First-principles data

Formula & Symmetry & Case & Theory & Result \\
\hline
TaNb₂HfC₃ (112̄0) & R3m, No. 160 & 4.8 Å thick film & PBE & density of states N(E) averaged over approximately EF ± 0.2 eV 0.730 states/eV per atom \\
VTaO4 & Cmmm & (010) surface, 6.7 Å film & PBE & density of states N(E) averaged over approximately EF ± 0.2 eV 0.500 states/eV per atom; degree of spin polarisation around EF 100 %; largest local magnetic moment (spin contribution) 1.745 Bohr magnetons \\